Computed values

| Crystal | Space group | Method | Result |
|---|---|---|---|
| molybdenum gallium carbide (Mo₂Ga₂C) | P6₃/mmc, no. 194 | DFT-r2SCAN | mass density 7.89 g/cm3; formation energy ΔEcp relative to the most competing phases 22 meV atom⁻¹; energy of cohesion 5.06 eV per atom; DOS at the Fermi level 0.35 per eV per atom |
| titanium germanide (Ti₂Ge) | P6̄2m, no. 189 | DFT-r2SCAN | K0 141 GPa |